Simulation summary

Calculations on a free-standing (110) film of 6 cation layers cut from tetragonal (P42/nmc) HfO2 (indexed on a 3.6 × 3.6 × 5.2 Å cell, with 1 × (3 O replaced by 2 N) on each face per 26 Å² cell) with PBEsol on r²SCAN+rVV10 geometries (remark: not checked against measurements; it may have no barrier to the lower form; only metastable) yield a γ_surf (mean of both faces, relative to the crystal and free NH3 and H2O at 0 K) of 4.56 J m-2, an excess energy over the bulk monoclinic (P21/c) polymorph and free NH₃ and H₂O molecules at 0 K of 1368.5 meV per cation and an absolute value of the vacuum-level discontinuity across the film of 0.00 eV.
Calculations on intermetallic Ni₂Al₃ (101̄2) in P3̄m1, no. 164 (outer planes as cut: AlNi/AlNi/Al/AlNi at depths of 0.0/0.5/1.3/2.0 Å, axes: 4.0 × 4.0 × 4.9 Å) with rev-vdW-DF2 (remark: not checked against measurements) yield a γ_surf (at mid-range chemical potentials) of 2.61 J m-2, a γ_surf (Al-poor limit) of 2.56 J m-2 and a γ_surf (Al-rich limit) of 2.66 J m-2.